Computed values

According to RPBE-D3(0) on r2SCAN+rVV10 geometries, 1H-MoSe2 monolayer (free-standing) with one upper-face Se replaced by O, plus one Ar atom (remark: r2SCAN+rVV10 missed its lab check on the few such cases measured; bonds of the sheet break open; new bonds form within the sheet; assumes that the spin changes freely; partly strain, at r2SCAN+rVV10's lattice constant) has an E_b for crossing the sheet from the upper-side physisorption well of 9.00 eV.